DFT results

Task: estimate the LDA result for Pb4SeSTe2 [P4/mmm] (remark: doubtful: it includes the strain energy of another functional's geometry).
Answer: energy of mixing ΔE_mix (reference states: Pb₂SeTe and Pb₂STe, both in space group P4/mmm) 2.209 meV/atom

Task: estimate the PET-OMat-S (machine-learned potential) result for a neutral I vacancy in GeBrI [P3m1] (27-atom cell, from the pure elements) (remark: doubtful: it includes the strain energy of another functional's geometry).
Answer: defect formation enthalpy ΔH_f 2.06 eV